Computed values

With SOGGA11, we obtain for Sc6ZrNb in Pmm2 (remark: doubtful: it includes the strain energy of another functional's geometry) a formation enthalpy of 0.07 eV atom⁻¹.
Calculations on YCuC in P42/mmc with HSE06 yield a formation enthalpy of -0.23 eV atom⁻¹.
Calculations on Sr2Fe2BiAsN in Cm with HSE06 (remark: doubtful: it includes the strain energy of another functional's geometry) yield a formation enthalpy of -0.55 eV atom⁻¹.
Calculations on Sn2GeSe6 in P-3m1 with LDA yield a formation enthalpy of -0.26 eV atom⁻¹.